r2SCAN+rVV10 run on C20H14OS (P21/m) finished: n(S 3p) per atom summed over filled states = 3.8, occupied S 3p band center relative to the valence band maximum = -4.26 eV
r²SCAN run on LaNi4Al8 (I4/mmm) finished: n(Al 3p) per atom summed over filled states = 2.3, occupied Al 3p band center relative to the Fermi level = -4.01 eV
r2SCAN+U run on GaCrSbO6 (P42nm) finished: n(Sb 5s) per atom summed over filled states = 0.7, occupied Sb 5s band center relative to the valence band maximum = -8.37 eV, n(Sb 5p) per atom summed over filled states = 1.0, occupied Sb 5p band center relative to the valence band maximum = -5.01 eV, n(O 2p) per atom summed over filled states = 5.0, occupied O 2p band center relative to the valence band maximum = -2.94 eV
r2SCAN+U run on Ca9Y3Co4O24 (P1) finished: n(Y 4d) per atom summed over filled states = 1.2, occupied Y 4d band center relative to the valence band maximum = -2.55 eV, n(Co 3d) per atom summed over filled states = 6.8, occupied Co 3d band center relative to the valence band maximum = -4.64 eV, n(O 2p) per atom summed over filled states = 5.0, occupied O 2p band center relative to the valence band maximum = -2.08 eV
r2SCAN+rVV10 run on AgPSe2 (P212121) finished: n(Ag 4d) per atom summed over filled states = 9.9, occupied Ag 4d band center relative to the valence band maximum = -3.52 eV, n(P 3p) per atom summed over filled states = 3.0, n(Se 4p) per atom summed over filled states = 4.4, occupied Se 4p band center relative to the valence band maximum = -3.29 eV
r²SCAN run on Sc2CoGe3 (Cm) finished: n(Ge 4p) per atom summed over filled states = 2.9, occupied Ge 4p band center relative to the Fermi level = -3.50 eV
r²SCAN run on HfNb5C6 (C2/m) finished: n(Hf 5d) per atom summed over filled states = 2.9, n(Nb 4d) per atom summed over filled states = 3.8, n(C 2p) per atom summed over filled states = 3.3, occupied C 2p band center relative to the Fermi level = -4.33 eV
r2SCAN+rVV10 run on Sr5GeSb2 (Pnma) finished: n(Ge 4s) per atom summed over filled states = 1.7, occupied Ge 4s band center relative to the valence band maximum = -6.93 eV, n(Ge 4p) per atom summed over filled states = 4.4, occupied Ge 4p band center relative to the valence band maximum = -0.52 eV, n(Sb 5s) per atom summed over filled states = 1.8, occupied Sb 5s band center relative to the valence band maximum = -8.23 eV
r2SCAN+rVV10 run on C10H14O4Pd (P21/c) finished: n(O 2p) per atom summed over filled states = 4.6, occupied O 2p band center relative to the valence band maximum = -4.81 eV
r2SCAN+rVV10 run on RbPbHgBr5 (C2/c) finished: n(Rb 4p) per atom summed over filled states = 6.0, occupied Rb 4p band center relative to the valence band maximum = -9.68 eV, n(Pb 6s) per atom summed over filled states = 2.0, occupied Pb 6s band center relative to the valence band maximum = -6.41 eV, n(Pb 6p) per atom summed over filled states = 1.4, n(Hg 5d) per atom summed over filled states = 10
r²SCAN run on Mg12Ga6Sn (R-3) finished: n(Ga 4s) per atom summed over filled states = 1.6, occupied Ga 4s band center relative to the Fermi level = -5.93 eV, n(Ga 4p) per atom summed over filled states = 3.0, occupied Ga 4p band center relative to the Fermi level = -2.89 eV, n(Sn 5s) per atom summed over filled states = 1.8, occupied Sn 5s band center relative to the Fermi level = -7.68 eV
r²SCAN run on La2AlGe6 (C2/m) finished: n(Ge 4s) per atom summed over filled states = 1.3, occupied Ge 4s band center relative to the Fermi level = -8.78 eV, n(Ge 4p) per atom summed over filled states = 2.7, occupied Ge 4p band center relative to the Fermi level = -3.31 eV